Cr2S4V [C2/m] by r²SCAN and HSE06 -> ion-clamped dielectric constant 8.89, ionic dielectric constant ε_ion 2.47, optical index n 2.98, birefringence magnitude 0.132, normal-incidence reflectance below the band gap 0.248, electronic dipole polarizability 20.3 Å³ per formula unit
N2SeZr2 [P63/mmc] by HSE06 hybrid DFT -> ion-clamped dielectric constant 8.69, optical index n 2.95, birefringence magnitude 0.097, normal-incidence reflectance below the band gap 0.244, electronic dipole polarizability 13.2 Å³ per formula unit
GeO7Ti3 [P21/m] by HSE06 hybrid DFT -> ion-clamped dielectric constant 5.40, optical index n 2.32, birefringence magnitude 0.067, normal-incidence reflectance below the band gap 0.159, electronic dipole polarizability 18.5 Å³ per formula unit
BaCaV2O7 [Pnma] by HSE06 hybrid DFT -> ion-clamped dielectric constant 3.31, optical index n 1.82, birefringence magnitude 0.044, normal-incidence reflectance below the band gap 0.084, electronic dipole polarizability 17.2 Å³ per formula unit
As2Ca4S [I-42d] by HSE06 hybrid DFT -> ion-clamped dielectric constant 6.98, optical index n 2.64, birefringence magnitude 0.029, normal-incidence reflectance below the band gap 0.203, electronic dipole polarizability 27.3 Å³ per formula unit
BaZr4(AsO4)6 [R-3] by r2SCAN meta-GGA -> ion-clamped dielectric constant 3.08, ionic dielectric constant ε_ion 9.24, optical index n 1.75, birefringence magnitude 0.024, normal-incidence reflectance below the band gap 0.075, electronic dipole polarizability 55.6 Å³ per formula unit
ZnMnWO6 [P42nm] by HSE06 hybrid DFT -> ion-clamped dielectric constant 6.43, optical index n 2.54, birefringence magnitude 0.100, normal-incidence reflectance below the band gap 0.189, electronic dipole polarizability 14.4 Å³ per formula unit
PdS3Sn [C2/m] by HSE06 hybrid DFT -> ion-clamped dielectric constant 6.74, optical index n 2.60, birefringence magnitude 0.678, normal-incidence reflectance below the band gap 0.197, electronic dipole polarizability 18.3 Å³ per formula unit
Dy4S4Te3 [C2/m] by HSE06 hybrid DFT -> ion-clamped dielectric constant 7.32, optical index n 2.71, birefringence magnitude 0.319, normal-incidence reflectance below the band gap 0.212, electronic dipole polarizability 48.5 Å³ per formula unit
AgGaP2Se6 [P-31c] by r²SCAN and r²SCAN+rVV10 -> ion-clamped dielectric constant 8.52, ionic dielectric constant ε_ion 6.00, optical index n 2.92, birefringence magnitude 0.787, normal-incidence reflectance below the band gap 0.240, electronic dipole polarizability 40.2 Å³ per formula unit
B6CaO18SnSr6 [R-3] by HSE06 hybrid DFT -> ion-clamped dielectric constant 2.91, optical index n 1.70, birefringence magnitude 0.009, normal-incidence reflectance below the band gap 0.068, electronic dipole polarizability 37.3 Å³ per formula unit
parawollastonite (monocalcium silicate) by r2SCAN meta-GGA -> ion-clamped dielectric constant 2.71, ionic dielectric constant ε_ion 4.30, optical index n 1.65, birefringence magnitude 0.015, normal-incidence reflectance below the band gap 0.060, electronic dipole polarizability 5.73 Å³ per formula unit [measured: refractive index = 1.63 (wollastonite, monoclinic, at 589 nm, mean index, natural mineral), size of the birefringence = 0.015 (wollastonite, monoclinic, at 589 nm, mean value, natural mineral)]
AgAlSi3O8 [P-1] by HSE06 hybrid DFT -> ion-clamped dielectric constant 2.54, optical index n 1.59, birefringence magnitude 0.022, normal-incidence reflectance below the band gap 0.052, electronic dipole polarizability 13.7 Å³ per formula unit
CaO12Pd2Sr7 [R32] by r2SCAN meta-GGA -> ion-clamped dielectric constant 4.52, ionic dielectric constant ε_ion 9.32, optical index n 2.13, birefringence magnitude 0.062, normal-incidence reflectance below the band gap 0.130, electronic dipole polarizability 41.1 Å³ per formula unit
NaPSr [P-62m] by HSE06 hybrid DFT -> ion-clamped dielectric constant 6.63, optical index n 2.57, birefringence magnitude 0.017, normal-incidence reflectance below the band gap 0.194, electronic dipole polarizability 11.7 Å³ per formula unit
Be2CuGaSe4 [I-42m] by HSE06 hybrid DFT -> ion-clamped dielectric constant 6.49, optical index n 2.55, birefringence magnitude 0.018, normal-incidence reflectance below the band gap 0.190, electronic dipole polarizability 24.0 Å³ per formula unit
Cs2S2O3·H2O [C2/m] by r2SCAN meta-GGA -> ion-clamped dielectric constant 2.72, ionic dielectric constant ε_ion 3.68, optical index n 1.65, birefringence magnitude 0.077, normal-incidence reflectance below the band gap 0.060, electronic dipole polarizability 16.0 Å³ per formula unit
Al2Ge2O7 [C2/m] by r2SCAN meta-GGA (remark: has imaginary modes) -> ion-clamped dielectric constant 3.18, optical index n 1.78, birefringence magnitude 0.047, normal-incidence reflectance below the band gap 0.079, electronic dipole polarizability 11.8 Å³ per formula unit, highest LO frequency of the IR-active modes 1192 1/cm
ZrRhAs [F-43m] by HSE06 hybrid DFT -> ion-clamped dielectric constant 14.4, optical index n 3.79, birefringence magnitude 0.000, normal-incidence reflectance below the band gap 0.339, electronic dipole polarizability 10.9 Å³ per formula unit
potassium tetracyanopalladate [P21/c] by r2SCAN meta-GGA -> ion-clamped dielectric constant 2.39, ionic dielectric constant ε_ion 2.11, optical index n 1.55, birefringence magnitude 0.216, normal-incidence reflectance below the band gap 0.046, electronic dipole polarizability 16.9 Å³ per formula unit
AgC2N2Na [C2/c] by r2SCAN meta-GGA -> ion-clamped dielectric constant 2.97, ionic dielectric constant ε_ion 1.77, optical index n 1.72, birefringence magnitude 0.092, normal-incidence reflectance below the band gap 0.071, electronic dipole polarizability 9.74 Å³ per formula unit
diarsenic pentasulfide [C2/c] by r²SCAN and r²SCAN+rVV10 -> ion-clamped dielectric constant 6.89, ionic dielectric constant ε_ion 2.37, optical index n 2.62, birefringence magnitude 0.948, normal-incidence reflectance below the band gap 0.201, electronic dipole polarizability 27.8 Å³ per formula unit [measured: As2S5 (amorphous): refractive index = 2.2 (at 633 nm)]
ZnVO(PO4) [C2/c] by HSE06 hybrid DFT -> ion-clamped dielectric constant 3.39, optical index n 1.84, birefringence magnitude 0.180, normal-incidence reflectance below the band gap 0.088, electronic dipole polarizability 9.73 Å³ per formula unit
MgTe6O13 [R-3] by HSE06 hybrid DFT -> ion-clamped dielectric constant 4.50, optical index n 2.12, birefringence magnitude 0.127, normal-incidence reflectance below the band gap 0.129, electronic dipole polarizability 37.0 Å³ per formula unit